First-principles data

HSE06 at r2SCAN's lattice predicts that Al on Ge's site next to Si on Ge's site in rutile GeO2 in P42/mnm (charge -1, C2v symmetry) has a mean distance from Si to 4 O neighbours (for the defect's Si) of 1.788 Å and a mean distance from Al to 6 O neighbours (for the defect's Al) of 1.905 Å.